According to DFT-PBEsol, Rh on Cu's site at the 1/2⟨110⟩ 60° dislocation in Cu in Fm-3m, no. 225 (Burgers vector 1/2⟨110⟩, line along ⟨110⟩, glide plane (111), one defect per 7.6 Å of line) has a distance between Rh and its closest neighboring atom in the bulk of 2.54 Å and a Löwdin charge of Rh in the bulk of -0.42 e.